[SCAN] Ba2AlSnAs (space group P2_1/m, No. 11) (remark: doubtful: it includes the strain energy of another functional's geometry): energy of formation = -0.87 eV per atom
[r2SCAN] Fe2Ga2S5 (space group P-3m1, No. 164), 2D sheet, 1L (remark: not the ground state; doubtful: it includes the strain energy of another functional's geometry): energy of formation = -0.65 eV per atom